With r2SCAN on r2SCAN+rVV10 geometries, we obtain for a t-ZrO₂ (001) slab in vacuum (P42/nmc, 6 cation layers) (Miller indices referred to a 3.6 × 3.6 × 5.2 Å cell, 1 HF adsorbed per 26 Å² surface cell on each side) (remark: not checked against measurements; the film left that phase as it relaxed, and what it became depends on the search; sensitive to the arrangement of H) an absolute vacuum-level difference between the two surfaces of 0.00 eV.